Computed values

| Formula | Symmetry | Case | Method | Remark | Result |
|---|---|---|---|---|---|
| ZrSiO4 | I41/amd | B on O's site, in the growth that favours it most, with chemical potentials relative to the elements of -0.16 eV for B and -4.3 eV for O | r²SCAN with HSE06 band edges | an unsure finite-size correction; not checked against measurements | defect formation energy of the +5 charge state for EF at the valence band edge -11.80 eV; defect formation energy of the +4 charge state for EF at the valence band edge -8.32 eV |
| alpha-AlF3 | R-3c | interstitial Au (Au_i), dopant-favourable growth limit, μ_Au − μ_Au(elemental) = 0 eV | r²SCAN with HSE06 band edges | a lower state may be missing; not checked against measurements | defect formation energy of the +1 charge state for EF at the valence band edge -0.38 eV; defect formation energy of the 0 charge state for EF at the valence band edge 6.79 eV; formation energy with the Fermi level at midgap 4.87 eV |
| cubic ZnSe | - | substitutional Er impurity at the Zn site (Er_Zn), at chemical potentials of 0 eV (Er) and 0 eV (Zn) with respect to the elemental reference phases | r²SCAN with HSE06 band edges | the guest's 4f shell is frozen; not checked against measurements | defect formation energy of the +1 charge state for EF at the valence band edge -3.03 eV; formation energy with the Fermi level at midgap -1.81 eV |
| w-InN | - | substitutional Si impurity at the N site (Si_N), at chemical potentials of -2.71 eV (Si) and -0.2 eV (N) with respect to the elemental reference phases | r²SCAN with HSE06 band edges | an unsure finite-size correction; not checked against measurements | defect formation energy of the +3 charge state for EF at the valence band edge 2.27 eV; defect formation energy of the +2 charge state for EF at the valence band edge 2.90 eV |